DFT results

[DFT-PBEsol] B6NP5 (space group Pmm2), biaxially strained by -1.5% in the (001) plane: harmonic average of the effective mass of holes over crystal directions = 0.350 m₀, median photon energy hν for optical transitions = 6.189 eV, strain energy = 6.460 meV atom⁻¹, average in-plane stress (σxx + σyy)/2 (tensile > 0) = -6.546 GPa